Calculated properties

At the rev-vdW-DF2 level, *CNC(CH2)NC → *CH2CNC + *CN on Ru(0001) (CN precoverage 3.9 nm⁻²) (in-plane cell area 1.02 nm²) (remark: this method missed its lab check on clean surfaces' barriers) shows a ΔETS relative to the clean surface (gas-phase reference for both) of 0.65 eV.